Simulation summary

formula, symmetry, functional, calculated band gap [eV]
Al2TeO6, P321, HSE06 hybrid DFT, 5.07
C10H17NO, P-1, HSE06 hybrid DFT, 4.33
AgScSnSeS2, Cmcm, HSE06 hybrid DFT, 1.34
Sc(O2)(PO4), P21/c, HSE06 hybrid DFT, 4.52